Simulation summary

## wurtzite-type GaN with beryllium substituted on 12.5% and tin on 12.5% of the cation sites, zero stress, single Ga36Be6Sn6N48 SQS, homogeneous polarization switching via the nonpolar h-BN-like phase
HSE06 on r2SCAN+rVV10 geometries results
remark: not checked against measurements
switching barrier: 409.9 meV per formula unit

## polar orthorhombic (Pca21) ZrO2 with La on 6.25% of the cation sites and compensating vacancies on 1.56% of the O sites, (111) film at -1% biaxial strain, one quasi-random Zr30La2O63 cell, uniform polarization reversal with oxygen crossing the cation planes, through Pbcm
r2SCAN+rVV10 results
remark: not checked against measurements
switching barrier: 118.8 meV per formula unit
energy of the reversed state relative to the start, with the dopants left in place: 7.6 meV per formula unit
spontaneous polarization (half the charge switched along c): 64.2 μC/cm²
spontaneous polarization (normal to the film): 37.8 μC/cm²

## vacancy-compensated Sc-doped Pca2₁ Hf0.5Zr0.5O2, Sc on 12.5% of cation sites and vacancies on 3.12% of O sites, (111)-oriented film at 0% epitaxial strain, biaxial, one Hf14Zr14Sc4O62 special quasirandom structure, uniform switching in which polar layers become spacers and vice versa
r2SCAN+rVV10 results
remark: not checked against measurements
switching barrier: 39.3 meV per formula unit
energy of the reversed state relative to the start, with the dopants left in place: 27.9 meV per formula unit
spontaneous polarization (half the charge switched along c): 40.8 μC/cm²
spontaneous polarization (normal to the film): 23.7 μC/cm²

## polar o-phase ZrO2 (Pca21, No. 29) with S at an anion-site fraction of 1.56%, stress-free conditions, Zr32O63S computational cell, concerted polarization reversal of the whole cell via the tetragonal state
PBEsol results
remark: not checked against measurements; probably an upper bound
switching barrier: 49.3 meV per formula unit

## wurtzite-type GaN with magnesium substituted on 8.33% and zirconium on 8.33% of the cation sites, (0001) film under +2% biaxial strain, one quasirandom Ga40Mg4Zr4N48 supercell, lowest of the unconstrained polarization-reversal paths found, 48 f.u. reversed
r2SCAN+rVV10 results
remark: not checked against measurements
switching barrier: 93.7 meV per formula unit

## wurtzite ZnO with 25% Cd on the cation sublattice, (0001) film, -1% biaxial strain, Zn36Cd12O48 SQS cell, homogeneous polarization switching via the h-BN-like structure
LDA results
remark: not checked against measurements
switching barrier: 283.4 meV per formula unit
energy of the reversed state relative to the start, with the dopants left in place: 0.7 meV per formula unit
spontaneous polarization (half the charge switched along c): 86.7 μC/cm²

## HfO2 in the polar orthorhombic Pca2_1 structure with N substituted on 3.12% and F on 3.12% of the anion sites, stress-free conditions, Hf32O60N2F2 computational cell, concerted polarization reversal of the whole cell via the tetragonal state
r²SCAN results
remark: not checked against measurements; the tetragonal structure is distorted
switching barrier: 84.8 meV per formula unit
energy of the reversed state relative to the start, with the dopants left in place: -0.1 meV per formula unit
spontaneous polarization (half the charge switched along c): 49.5 μC/cm²

## wurtzite GaN with 16.7% In on the cation sublattice, (0001) film, -2% biaxial strain, Ga40In8N48 SQS cell, homogeneous polarization switching via the h-BN-like structure
r²SCAN results
remark: not checked against measurements
switching barrier: 621.3 meV per formula unit
energy of the reversed state relative to the start, with the dopants left in place: 0.2 meV per formula unit
spontaneous polarization (half the charge switched along c): 136.4 μC/cm²

## vacancy-compensated Gd-doped Pca2₁ HfO2, Gd on 6.25% of cation sites and vacancies on 1.56% of O sites, (001) film under 0% biaxial strain, one quasirandom Hf30Gd2O63 supercell, lowest of the unconstrained polarization-reversal paths found, 32 f.u. reversed
PBEsol results
remark: not checked against measurements; the path passes a structure below both polar states
switching barrier: 31.2 meV per formula unit

## wurtzite-type GaN with strontium substituted on 12.5% and germanium on 12.5% of the cation sites, zero stress, single Ga36Sr6Ge6N48 SQS, homogeneous polarization switching via the nonpolar h-BN-like phase
LDA results
remark: not checked against measurements
switching barrier: 415.7 meV per formula unit
energy of the reversed state relative to the start, with the dopants left in place: -6.3 meV per formula unit
spontaneous polarization (half the charge switched along c): 128.3 μC/cm²

## wurtzite Zn0.67Mg0.33O with Li on 8.33% of the cation sites and compensating vacancies on 4.17% of the O sites, stress-free, one quasi-random Zn28Mg16Li4O46 cell, uniform polarization reversal through the layered hexagonal structure
r²SCAN results
remark: not checked against measurements
switching barrier: 44.9 meV per formula unit
energy of the reversed state relative to the start, with the dopants left in place: 11.0 meV per formula unit
spontaneous polarization (half the charge switched along c): 73.7 μC/cm²

## wurtzite-type AlN with beryllium substituted on 12.5% and titanium on 12.5% of the cation sites, fully relaxed, one Al36Be6Ti6N48 SQS, lowest unconstrained polarization switching pathway found for 48 f.u.
LDA results
remark: not checked against measurements
switching barrier: 69.0 meV per formula unit

## vacancy-compensated Sc-doped Pca2₁ HfO2, Sc on 6.25% of cation sites and vacancies on 1.56% of O sites, (001) film with ε_xx = ε_yy = 0% in the film plane, one Hf30Sc2O63 SQS supercell, homogeneous reversal via space group Pbcm, O atoms traversing the cation planes
HSE06 on r2SCAN+rVV10 geometries results
remark: not checked against measurements
switching barrier: 194.9 meV per formula unit

## polar orthorhombic (Pca21) HfO2 with Ce on 12.5% of the cation sites, (001) film at 0% biaxial strain, one quasi-random Hf28Ce4O64 cell, uniform polarization reversal with oxygen crossing the cation planes, through Pbcm
PBEsol results
remark: not checked against measurements
switching barrier: 166.1 meV per formula unit
energy of the reversed state relative to the start, with the dopants left in place: -0.3 meV per formula unit
spontaneous polarization (half the charge switched along c): 71.6 μC/cm²

## wurtzite-type AlN with beryllium substituted on 8.33% and titanium on 8.33% of the cation sites, zero stress, single Al40Be4Ti4N48 SQS, homogeneous polarization switching via the nonpolar h-BN-like phase
r2SCAN+rVV10 results
remark: not checked against measurements
switching barrier: 159.7 meV per formula unit
energy of the reversed state relative to the start, with the dopants left in place: -2.2 meV per formula unit
spontaneous polarization (half the charge switched along c): 131.6 μC/cm²

## vacancy-compensated La-doped Pca2₁ HfO2, La on 6.25% of cation sites and vacancies on 1.56% of O sites, (001)-oriented film at -1% epitaxial strain, biaxial, one Hf30La2O63 special quasirandom structure, uniform switching in which polar layers become spacers and vice versa
HSE06 on r2SCAN+rVV10 geometries results
remark: not checked against measurements
switching barrier: 69.9 meV per formula unit

## vacancy-compensated Ga-doped Pca2₁ ZrO2, Ga on 6.25% of cation sites and vacancies on 1.56% of O sites, (111)-oriented film at -1% epitaxial strain, biaxial, one Zr30Ga2O63 special quasirandom structure, uniform switching in which polar layers become spacers and vice versa
LDA results
remark: not checked against measurements; the polar phase is strongly distorted
switching barrier: 22.8 meV per formula unit
energy of the reversed state relative to the start, with the dopants left in place: 20.4 meV per formula unit
spontaneous polarization (half the charge switched along c): 39.9 μC/cm²

## wurtzite-type AlN with magnesium substituted on 8.33% and germanium on 8.33% of the cation sites, fully relaxed, one Al40Mg4Ge4N48 SQS, lowest unconstrained polarization switching pathway found for 48 f.u.
r²SCAN results
remark: not checked against measurements
switching barrier: 85.0 meV per formula unit

## polar o-phase Hf0.5Zr0.5O2 (Pca21, No. 29) with Se at an anion-site fraction of 3.12%, fully relaxed, one Hf16Zr16O62Se2 SQS, lowest unconstrained polarization switching pathway found for 32 f.u.
r²SCAN results
remark: not checked against measurements; the path passes a structure below both polar states
switching barrier: 24.5 meV per formula unit

## vacancy-compensated Nd-doped Pca2₁ HfO2, Nd on 6.25% of cation sites and vacancies on 1.56% of O sites, (001) film with ε_xx = ε_yy = 0% in the film plane, one Hf30Nd2O63 SQS supercell, all polar units switched together via the tetragonal phase
PBEsol results
remark: not checked against measurements; the tetragonal structure is distorted
switching barrier: 62.7 meV per formula unit
energy of the reversed state relative to the start, with the dopants left in place: 30.9 meV per formula unit
spontaneous polarization (half the charge switched along c): 48.6 μC/cm²

## Pca2₁ ZrO2 with Sr on 3.12% and W on 3.12% of the cation sites, fully relaxed, one Zr30SrWO64 SQS, lowest unconstrained polarization switching pathway found for 32 f.u.
r2SCAN+rVV10 results
remark: not checked against measurements
switching barrier: 16.6 meV per formula unit

## Ta- and N-doped o-ZrO2 (Pca2₁), Ta on 6.25% of cation sites and N on 3.12% of anion sites, zero stress, one Zr30Ta2O62N2 SQS supercell, coherent switching, oxygen moving across the cation planes, Pbcm pathway
PBEsol results
remark: not checked against measurements
switching barrier: 134.2 meV per formula unit
energy of the reversed state relative to the start, with the dopants left in place: 5.3 meV per formula unit
spontaneous polarization (half the charge switched along c): 66.3 μC/cm²

## wurtzite-type ZnO with lithium substituted on 4.17% and scandium on 4.17% of the cation sites, zero stress, single Zn44Li2Sc2O48 SQS, homogeneous polarization switching via the nonpolar h-BN-like phase
LDA results
remark: not checked against measurements
switching barrier: 94.2 meV per formula unit
energy of the reversed state relative to the start, with the dopants left in place: -0.2 meV per formula unit
spontaneous polarization (half the charge switched along c): 86.8 μC/cm²

## Pca2₁ Hf0.5Zr0.5O2 with Y on 3.12% and P on 3.12% of the cation sites, zero stress, one Hf15Zr15YPO64 SQS supercell, coherent switching, oxygen moving across the cation planes, Pbcm pathway
r²SCAN results
remark: not checked against measurements
switching barrier: 167.8 meV per formula unit
energy of the reversed state relative to the start, with the dopants left in place: 5.7 meV per formula unit
spontaneous polarization (half the charge switched along c): 75.4 μC/cm²